InAlSb2 (P3m1) / PET-OMAD-S (machine-learned potential) / formation energy -0.08 eV/atom